{"formula": "LiMgB₄", "sg": "P6/mmm, #191", "xc": "DFT-r2SCAN", "mass per unit volume [g/cm3]": 2.22, "cohesive energy (E_coh) [eV atom⁻¹]": 4.78, "density of states at the Fermi level [per eV per atom]": 0.215}
{"formula": "MgBr₂", "sg": "P3̄m1, #164", "xc": "r²SCAN+rVV10", "net magnetization [Bohr magnetons per atom]": 0.00}
{"formula": "Pd₄CdSi₃ (010) surface", "sg": "Pmn2₁, #31", "xc": "DFT-r2SCAN", "work function Φ [eV]": 4.52}
{"formula": "Sr₂₁La₆O₂₆ (103) surface", "sg": "I4/mmm, #139", "xc": "DFT-r2SCAN", "specific surface energy [J/m²]": 0.64}
{"formula": "LiPdCrO₄", "sg": "Imma, #74", "xc": "r²SCAN+U", "computed bandgap energy [eV]": 0.00}
{"formula": "ordered Zn₂Ge₀.₅Si₀.₅S₂", "sg": "R3m, #160", "xc": "DFT-r2SCAN", "shear modulus [GPa]": 40, "Young's modulus [GPa]": 102}
{"formula": "Cd₃In", "sg": "Pm3̄m, #221", "xc": "r²SCAN+rVV10", "E_form [eV atom⁻¹]": 0.03}
{"formula": "InGaTe5", "sg": "I-4", "case": "temperature: 600, carriers: electrons, doping: 19", "xc": "DFT-r2SCAN", "μe (AMSET, 600 K, second-best axis) [cm²/Vs]": 37, "Fröhlich scattering fraction for electrons in the impurity-free crystal at 600 K [%]": 95, "polar optical phonon scattering rate of electrons in the pure crystal at 600 K [per ps]": 95.0, "μn from AMSET at 600 K and 10¹⁹ electrons/cm³ [cm²/Vs]": 46, "electrical conductivity at an electron concentration of 10¹⁹ cm⁻³ and 600 K (AMSET) [S/cm]": 74, "peak n-type thermoelectric power factor S²σ at 600 K along the most favorable axis, from AMSET [μW/(cm K²)]": 34.8}
{"formula": "Cs₂Co₃CuAs₄", "sg": "C222, #21", "xc": "DFT-r2SCAN", "average volume per atom [Å3/atom]": 22.7}
{"formula": "CaY4ReIr2AlH24", "sg": "P3m1", "case": "(11-20) surface", "xc": "DFT-r2SCAN", "specific surface energy [J/m²]": 0.68}
{"formula": "La₅AsS₄", "sg": "I4/mmm, #139", "xc": "DFT-r2SCAN", "λ⟨ω²⟩ [meV²]": 107, "Allen-Dynes logarithmic average frequency ωln (r2SCAN, any SOC correction included) [meV]": 14.6}
{"formula": "ordered Mg₀.₅Zn₀.₅Sb₂", "sg": "F222, #22", "xc": "DFT-r2SCAN", "mass per unit volume [g/cm3]": 5.42, "energy above the convex hull of competing phases [meV per atom]": 59, "cohesive energy (E_coh) [eV atom⁻¹]": 2.36}
{"formula": "BaSrSi", "sg": "Pnma", "xc": "DFT-r2SCAN", "computed smallest direct band-gap energy Eg,dir [eV]": 0.16}
{"formula": "Sc₄Zr₃O₁₂", "sg": "P1̄, #2", "xc": "DFT-HSE06", "computed smallest direct band-gap energy Eg,dir [eV]": 5.87, "computed band gap with SOC [eV]": 5.82}
{"formula": "Sr₃Se₈", "sg": "P2₁/c, #14", "xc": "DFT-HSE06", "computed bandgap energy [eV]": 1.57}
{"formula": "Nd₇Mo₇O₃₀", "sg": "R3̄, #148", "xc": "r²SCAN+U", "remark": "4f moments left out; the magnetic order is undecided", "largest site-resolved magnetic moment [μ_B]": 1.67, "spontaneous magnetization [T]": 0.06, "energy by which FM order is favored over the best competing order [meV per magnetic atom]": 0.0}